Simulation summary

- 4H-silicon carbide, Ti_Si–S_C, 4H polytype, charge +1, spin 1/2, on the quasi-cubic site of C and the quasi-cubic site of Si, about Cs symmetry, nucleus: Si with 4 C at 1.83 to 1.91 Å, 3.23 Å from the atom with the most spin, mean of 2 alike: HSE (remark: not fully relaxed; the isotropic part lacks core polarization) smallest-magnitude principal value of the ²⁹Si hyperfine tensor -10.1 MHz, middle principal silicon-29 HFC value by magnitude -10.8 MHz, ²⁹Si principal hyperfine coupling constant of largest magnitude -13.3 MHz